Computed values

The (110) surface of ZrTaSi4 [F222] (4.3 Å film) was studied in PET-OMat-S (machine-learned potential), where its surface formation energy equals 1.57 J m⁻².
the (111) Fe surface [Fm-3m, No. 225] (film 5.9 angstroms in thickness) was studied in DFT-PBEsol (remark: doubtful), where its density of states N(E) averaged over approximately EF ± 0.2 eV equals 1.656 states/eV per atom.
Within DFT-PBEsol, ordered Sn1.5Ge1.5N4 [R3, No. 146] is found to have a computed largest spacing between adjacent energy levels near the Fermi level of 0.451 eV and a computed occupied-unoccupied gap of 0.451 eV.
NiIrGe2 [Pmn2_1, No. 31] was studied in DFT-r2SCAN, where its computed bandgap equals 0.00 eV.
Within SevenNet-0 (machine-learned potential), the (110) NiPtCoMn surface [Pmm2, No. 25] (film 8.5 angstroms in thickness) is found to have a surface formation energy of 1.20 J m⁻².
Within DFT-PBEsol, the (11-20) LiNbO3-type ZnGeO3 surface (film 10.1 angstroms in thickness) is found to have an electron affinity of 5.85 eV.
Within DFT-PBEsol, N(O) (site 2 of 9) in LuLa5O9 [Cm, No. 8] (5.56% N substitution) is found to have a cell parameter a of 13.65 Å, a lattice constant b of 3.854 Å, a c lattice constant of 9.010 Å, a mean distance between the dopant and its 4 nearest neighbours of 2.452 Å and a change in average atomic volume of 0.302 %.
Within DFT-PBEsol, the (100) Co5Fe2 surface [C2/m, No. 12] (film 12.2 angstroms in thickness) is found to have a density of states N(E) averaged over approximately EF ± 0.2 eV of 0.917 states/eV per atom, a spin polarization ratio near the Fermi energy of -61.98 % and a highest spin moment of any atom of 2.790 μ_B.
Within DFT-PBEsol, SnZrBa2O6 [P4/mmm, No. 123] is found to have an average volume per atom of 14.3 Å³ per atom.
Within DFT-PBE, N(O) in MgO [I4/mmm, No. 139] (biaxial ε∥ = +0.8% on (001), doping level 1/27) is found to have a substitution energy E_sub of 5.98 eV.
Mg substituting for Al in AlN [Fm-3m] (1 in 16) was studied in DFT-PBE (remark: doubtful: it includes the strain energy of another functional's geometry), where its substitution energy E_sub equals 2.29 eV.
V(Se)[0] (site 3 of 4) in Bi2MnSe4 [P-1, No. 2] (supercell of 28 atoms) was studied in DFT-PBEsol (remark: not the ground state), where its total magnetization of the cell equals 20 μ_B and its highest spin moment of any atom equals 4.094 μ_B.
the (100) CoFe3 surface [Pmma, No. 51] (film 7.9 angstroms in thickness) was studied in DFT-PBEsol, where its mean nearest-neighbour distance equals 2.406 Å, its height difference between the highest and lowest nuclei in the film equals 5.989 Å and its minimum distance between any two atoms equals 2.360 Å.
the (001) B20 GaPt surface (film 7.5 angstroms in thickness) was studied in vdW-DF (remark: doubtful: it includes the strain energy of another functional's geometry), where its surface formation energy equals 0.86 J m⁻².
Mg3Zn3Se5O [R3] was studied in DFT-PBEsol, where its computed largest spacing between adjacent energy levels near the Fermi level equals 1.341 eV and its computed occupied-unoccupied gap equals 1.341 eV.
Within DFT-PBE, the (110) surface of CsCl-type RuSi [Pm-3m] (8.3 Å film) is found to have a mean nearest-neighbour distance of 2.494 Å, a height difference between the highest and lowest nuclei in the film of 6.280 Å and a minimum distance between any two atoms of 2.445 Å.